{"compound": "Ba2V2O5", "space_group": "P4/mmm", "method": "r2SCAN+U", "plasma frequency ωp [eV]": 0.80, "root mean square (RMS) electron velocity on the Fermi surface [×10⁵ m/s]": 1.09, "product of resistivity and mean free path [×10⁻¹⁶ Ω m²]": 99.6, "minimum plasma frequency [eV]": 0.53, "largest principal plasma frequency [eV]": 0.91, "ρ0λ along the best axis [×10⁻¹⁶ Ω m²]": 78.6}
{"compound": "V4Ni5Rh4", "space_group": "I4/m", "method": "r²SCAN", "CIE L*": 86, "a* value": -1, "b* value": -1, "metric chroma C*ab": 1}
{"compound": "NiP4O12", "space_group": "P-1", "method": "r2SCAN+U", "volume [A^3/atom]": 13}
{"compound": "SnF2", "space_group": "C2/m", "method": "HSE", "calculated minimum direct band gap [eV]": 4.38, "calculated band gap in the presence of spin-orbit coupling [eV]": 4.14, "calculated spin-orbit-corrected direct band-gap energy [eV]": 4.35}
{"compound": "C14H14BrN", "space_group": "P-1", "method": "r2SCAN+rVV10 shifted to the HSE06 gap", "static refractive index n(0)": 1.78, "electronic dielectric constant": 3.17, "refractive index at 589 nm": 1.82, "optical anisotropy Δn in the long-wavelength limit": 0.181, "Δn(589 nm)": 0.203, "Vd": 26}
{"compound": "Ba5SnBi2", "space_group": "Pnma", "method": "HSE", "calculated minimum direct band gap [eV]": 0.79, "calculated band gap in the presence of spin-orbit coupling [eV]": 0.49, "calculated spin-orbit-corrected direct band-gap energy [eV]": 0.49}
{"compound": "Na2CaZrO4", "space_group": "P2/m", "method": "r²SCAN", "volume [A^3/atom]": 13}
{"compound": "Ba2HfSe4", "space_group": "I4/mmm", "method": "HSE", "calculated minimum direct band gap [eV]": 1.35, "calculated band gap in the presence of spin-orbit coupling [eV]": 1.13, "calculated spin-orbit-corrected direct band-gap energy [eV]": 1.16}
{"compound": "Ca6GaSn2", "space_group": "P-62m", "method": "r²SCAN", "absorption cross section per particle volume (C_abs/V) for a small sphere immersed in water, 400 to 700 nm [μm²/μm³]": 26, "absorption cross section per particle volume (C_abs/V) for a small sphere immersed in water, 700 to 1350 nm [μm²/μm³]": 5.4}
{"compound": "Fr2NpI6", "space_group": "Fm-3m", "method": "r2SCAN+U", "ΔEf [eV per atom]": -1.5}
{"compound": "HfNiAu", "space_group": "Cmcm", "method": "r²SCAN", "real part of the dielectric function at 633 nm": 14, "imaginary permittivity ε″ at 633 nm": 12}
{"compound": "NiRuPt14", "space_group": "Amm2", "method": "r²SCAN", "3d orbital population per Ni atom (occupied states)": 8.6, "barycentre of the filled part of the Ni 3d band referenced to the Fermi energy [eV]": -2.34, "4d orbital population per Ru atom (occupied states)": 7.1, "barycentre of the filled part of the Ru 4d band referenced to the Fermi energy [eV]": -3.08, "5d orbital population per Pt atom (occupied states)": 8.9, "barycentre of the filled part of the Pt 5d band referenced to the Fermi energy [eV]": -3.48}
{"compound": "La2NBr2F", "space_group": "Ibam", "method": "r²SCAN", "EFG Vzz (La) [×10²¹ V/m²]": 13.5, "ηQ(La)": 0.26, "magnitude of the La quadrupole coupling constant [MHz]": 67.3, "highest zero-field quadrupole resonance frequency of the La nuclei [MHz]": 14.3, "EFG Vzz (N) [×10²¹ V/m²]": 0.63, "ηQ(N)": 0.89}
{"compound": "PdP2S6", "space_group": "C2", "method": "r2SCAN+rVV10", "EFG Vzz (P) [×10²¹ V/m²]": -1.05, "ηQ(P)": 0.21}
{"compound": "Ca7La4Ge6", "space_group": "C2/m", "method": "r²SCAN", "maximum spin moment within an atomic sphere [μB]": 0.26}
{"compound": "Pd2AsSe3", "space_group": "C2/m", "method": "r²SCAN", "EFG Vzz (As) [×10²¹ V/m²]": -19.3, "ηQ(As)": 0.07, "magnitude of the As quadrupole coupling constant [MHz]": 145, "highest zero-field quadrupole resonance frequency of the As nuclei [MHz]": 72.8}
{"compound": "LiHg2CdF8", "space_group": "P-1", "method": "r²SCAN", "ΔEf [eV per atom]": -1.9}
{"compound": "Mn4Pd5Pt4", "space_group": "I4/m", "method": "r²SCAN", "calculated band gap in the presence of spin-orbit coupling [eV]": 0.00}
{"compound": "MgCu6In", "space_group": "Amm2", "method": "r²SCAN", "plasma frequency ωp [eV]": 7.19, "root mean square (RMS) electron velocity on the Fermi surface [×10⁵ m/s]": 9.23, "product of resistivity and mean free path [×10⁻¹⁶ Ω m²]": 9.44, "minimum plasma frequency [eV]": 6.33, "largest principal plasma frequency [eV]": 8.11, "ρ0λ along the best axis [×10⁻¹⁶ Ω m²]": 7.66}
{"compound": "Tb2Mg", "space_group": "I4/mmm", "method": "r²SCAN", "ρλ along the worst axis [×10⁻¹⁶ Ω m²]": 25.3, "transport spin polarization [%]": -13}
{"compound": "LiAg2Bi3S6", "space_group": "C2/m", "method": "r²SCAN", "electron density-of-states effective mass [m0]": 0.39, "effective density of states at the conduction band edge at room temperature [per cm³]": 6e+18, "spacing of the two lowest CBs [eV]": 0.49, "hole effective mass [m0]": 0.50, "mdh* [m0]": 1.8, "effective density of states in the valence band at room temperature [per cm³]": 5.8e+19}
{"compound": "BaCu(CO3)F2", "space_group": "P63/m", "method": "r2SCAN+U", "average Bader charge of Ba [e]": 1.74, "average Bader charge of Cu [e]": 1.33, "average Bader charge of C [e]": 2.38, "average Bader charge of O [e]": -1.29, "average Bader charge of F [e]": -0.78}
{"compound": "RbCaBi", "space_group": "P4/nmm", "method": "r2SCAN+rVV10", "effective mass of holes in the a–b plane [m0]": 1.8, "hole effective mass along the c axis [m0]": 22}
{"compound": "Co2HfSi", "space_group": "Fm-3m", "method": "r2SCAN + spin-orbit coupling", "orbital magnetic moment of cobalt with spins along the a axis [μB]": 0.043, "orbital magnetic moment of hafnium with spins along the a axis [μB]": -0.007}
{"compound": "NaBeInF4", "space_group": "P21/m", "method": "r2SCAN+rVV10", "volume [A^3/atom]": 14}
{"compound": "ZnPtF6", "space_group": "P-31c", "method": "r²SCAN", "calculated V(∂Eg^dir/∂V) [eV]": -2.32, "bulk modulus [GPa]": 51.0}
{"compound": "Ti8TaBi2", "space_group": "C2/m", "method": "r²SCAN", "elastic constant C46 [GPa]": 20.8}
{"compound": "C6H8Cl2N2Pd", "space_group": "P2/c", "method": "r2SCAN+rVV10", "nearest-neighbour N–H distance [Å]": 1.02, "nearest-neighbour H–C distance [Å]": 1.08, "shortest C–C bond length [Å]": 1.38, "nearest-neighbour N–Pd distance [Å]": 2.03, "nearest-neighbour H–Cl distance [Å]": 2.32}
{"compound": "KScIn2Cl6", "space_group": "R-3", "method": "r2SCAN+rVV10", "effective mass of holes in the a–b plane [m0]": 4.1, "hole effective mass along the c axis [m0]": 2.5}
{"compound": "LaRuZn2", "space_group": "Pnma", "method": "r²SCAN", "average Bader volume of La [Å3]": 22.6, "average Bader volume of Ru [Å3]": 21.7, "average Bader volume of Zn [Å3]": 17.0}
{"compound": "IrZn5", "space_group": "Cmmm", "method": "r²SCAN", "hyperbolic bandwidth [eV]": 0.00, "mean imaginary part of the interband dielectric function from 800 to 2500 nm": 35}
{"compound": "Mn6CoNi", "space_group": "P4/mmm", "method": "r²SCAN", "total magnetic moment per atom [μB/atom]": 0.9}